Compound	Symmetry	Method	Remark	Result
LaZnSi	I41md	DFT-PBEsol	-	volume 21.7 Å³/atom
NiPd3Co2	Cm	DFT-HSE06	doubtful: the cells may be in different spin or electronic states, so their differences needn't come from the stated change	largest local spin magnetic moment μ_spin 2.371 μB